[PBEsol on r²SCAN+rVV10 geometries] shorted capacitor of wurtzite Al0.67Sc0.33N (0001) on Ti-ended TiN(111) and under W(110), 8 cation planes thick, ordered alloy with zigzag chains of the rarer cation, rock-salt TiN and bcc W strained to fit the film, abrupt single-domain model (remark: not checked against measurements; the bottom electrode is strained by up to 5.6%): shift in the average of the top and bottom electron barriers on switching the polarization from down to up = -0.28 eV, energy of the up-polarized state relative to the down-polarized state = -1.03 J/m^2